Formula  System  Theory  Remark  Result
H diffusion along the bcc W Σ3[1-10](111) STGB  -  r²SCAN  this method missed its lab check  segregation energy relative to the most stable site in bulk W (negative = favourable) -1.18 eV
amorphous GeO2  one H2 molecule  rev-vdW-DF2 on r2SCAN+rVV10 geometries  not checked against measurements; a learned potential made the glass; in some cells one of the path's saddles is unconfirmed, so the barrier may be too low, or the top is approximate, as no saddle converged  permeation energy barrier ΔE_perm (top of the easiest pathway through the glass, with the free gas as zero), median value for 5 cells 0.28 eV; median percolation barrier for diffusion through 5 glass cells, each measured from its deepest site 0.41 eV
the reaction Mo(N(CH3)2)4* → Mo(CH3NCH2)(N(CH3)2)3* + H* on Si-terminated tetragonal MoSi2(112) precovered with 4.8 I per nm²  1.65 nm² cell  harmonic transition-state theory on r2SCAN+rVV10//rev-vdW-DF2  the same calculation in rev-vdW-DF2 missed its lab check on clean surfaces' barriers; includes a transfer of charge that depends on the cell, and is probably overstated; the layer rearranges into a higher form than its reference, and a lower one may exist; may be too fast, as any rise to the separated fragments isn't counted  log10 of the forward rate coefficient in s⁻¹ at 200 °C -1.2; log10 of the forward rate coefficient in s⁻¹ at 300 °C 1.2; log10 of the forward rate coefficient in s⁻¹ at 400 °C 2.9
gaseous WCl5(SH)  name: pentachloro(sulfanyl)tungsten  G0W0@ωB97X-D3(BJ)//ωB97X-D3(BJ)  not checked against measurements  IE of occupied level 13, numbered from the top with degenerate levels merged 23.0 eV; IE of occupied level 14, numbered from the top with degenerate levels merged 24.8 eV; IE of occupied level 15, numbered from the top with degenerate levels merged 25.3 eV; IE of occupied level 16, numbered from the top with degenerate levels merged 26.0 eV